Computed values

magnesium-doped wurtzite ZnS (33.3% of cation sites), stress-free, single Zn$_{32}$Mg$_{16}$S$_{48}$ special quasirandom structure, lowest-barrier path found without constraints for polarization reversal in 48 formula units
functional: r²SCAN
remark: not checked against measurements
polarization switching barrier: 68.1 meV per formula unit

Pca2₁ Hf$_{0.5}$Zr$_{0.5}$O$_{2}$ with 3.12% Sc on cation sites and 1.56% H on anion sites, zero pressure, single Zr$_{16}$Hf$_{15}$ScO$_{63}$H SQS realization, uniform (no nucleation or domain walls) switching via Pbcm with through-plane O displacement past the cations
functional: r²SCAN
remark: not checked against measurements
polarization switching barrier: 156.4 meV per formula unit
ΔE(reversed − initial), same dopant site occupancy: 0.7 meV per formula unit
c-axis spontaneous polarization, half the polarization change on switching: 67.8 μC/cm²

wurtzite AlN co-doped with Zn (8.33% of cation sites) and Ti (8.33% of cation sites), (0001) thin film, in-plane biaxial strain +2%, one Al$_{40}$Zn$_{4}$Ti$_{4}$N$_{48}$ quasirandom supercell, homogeneous ferroelectric switching along the path through the planar h-BN-like configuration
functional: GGA-PBEsol
remark: not checked against measurements
polarization switching barrier: 189.5 meV per formula unit
ΔE(reversed − initial), same dopant site occupancy: 2.3 meV per formula unit
c-axis spontaneous polarization, half the polarization change on switching: 118.8 μC/cm²

wurtzite AlN co-doped with Ca (16.7% of cation sites) and Hf (16.7% of cation sites), (0001) film, biaxial strain ε = +3%, one Al$_{32}$Ca$_{8}$Hf$_{8}$N$_{48}$ quasirandom cell, lowest-lying unconstrained +P to −P path found, 48 f.u.
functional: r²SCAN
remark: not checked against measurements
polarization switching barrier: 36.7 meV per formula unit

polar orthorhombic (Pca21) HfO2 with Ti on 6.25% of the cation sites, (001) film at 0% biaxial strain, one quasi-random Hf30Ti2O64 cell, lowest unconstrained path found for polarization reversal in 32 formula units
functional: r²SCAN+rVV10
remark: not checked against measurements
polarization switching barrier: 36.0 meV per formula unit

Mg-doped polar orthorhombic Hf$_{0.25}$Zr$_{0.75}$O$_{2}$ (Pca2₁) with Mg on 3.12% of cation sites and charge-compensating vacancies on 1.56% of O sites, zero pressure, single Zr$_{24}$Hf$_{7}$MgO$_{63}$ SQS realization, uniform (no nucleation or domain walls) switching via Pbcm with through-plane O displacement past the cations
functional: r²SCAN+rVV10
remark: not checked against measurements
polarization switching barrier: 132.6 meV per formula unit
ΔE(reversed − initial), same dopant site occupancy: 0.1 meV per formula unit
c-axis spontaneous polarization, half the polarization change on switching: 65.9 μC/cm²

orthorhombic (oIII, Pca2_1) Hf$_{0.5}$Zr$_{0.5}$O$_{2}$ with 1.56% of its oxygen sites left vacant without charge compensation, ε = -2% (biaxial), (111) film, Hf$_{16}$Zr$_{16}$O$_{63}$ SQS supercell, uniform P reversal, spacer and polar layers trading places
functional: HSE06 on r²SCAN+rVV10 geometries
remark: not checked against measurements
polarization switching barrier: 39.1 meV per formula unit

wurtzite AlN co-doped with Zn (8.33% of cation sites) and Hf (8.33% of cation sites), (0001) film, biaxial strain ε = +2%, one Al$_{40}$Zn$_{4}$Hf$_{4}$N$_{48}$ quasirandom cell, lowest-lying unconstrained +P to −P path found, 48 f.u.
functional: GGA-PBEsol
remark: not checked against measurements
polarization switching barrier: 68.5 meV per formula unit

La-doped polar orthorhombic ZrO$_{2}$ (Pca2₁) with La on 6.25% of cation sites and charge-compensating vacancies on 1.56% of O sites, (001) film, biaxial strain ε = -3%, one Zr$_{30}$La$_{2}$O$_{63}$ quasirandom cell, lowest-lying unconstrained +P to −P path found, 32 f.u.
functional: r²SCAN+rVV10
remark: not checked against measurements; the path passes a structure below both polar states
polarization switching barrier: 22.5 meV per formula unit

Hf$_{0.5}$Zr$_{0.5}$O$_{2}$ (polar orthorhombic, No. 29) doped with Sr and Ta on 3.12% and 6.25% of the cation sites respectively, stress-free, single Zr$_{15}$Hf$_{14}$Ta$_{2}$SrO$_{64}$ special quasirandom structure, lowest-barrier path found without constraints for polarization reversal in 32 formula units
functional: LDA
remark: not checked against measurements
polarization switching barrier: 42.2 meV per formula unit

Sc-doped polar orthorhombic HfO$_{2}$ (Pca2₁) with Sc on 6.25% of cation sites and charge-compensating vacancies on 1.56% of O sites, film orientation (001), biaxial strain -1%, one Hf$_{30}$Sc$_{2}$O$_{63}$ SQS, switching path: uniform, via tetragonal
functional: HSE06 on r²SCAN+rVV10 geometries
remark: not checked against measurements
polarization switching barrier: 62.4 meV per formula unit

Hf$_{0.5}$Zr$_{0.5}$O$_{2}$ (polar orthorhombic, No. 29) doped with Sr and Ta on 6.25% and 12.5% of the cation sites respectively, stress-free, one SQS (Hf$_{13}$Zr$_{13}$Ta$_{4}$Sr$_{2}$O$_{64}$), homogeneous switching, polar layers become spacers and spacers become polar
functional: r²SCAN+rVV10
remark: not checked against measurements; another path to the same state is lower
polarization switching barrier: 61.2 meV per formula unit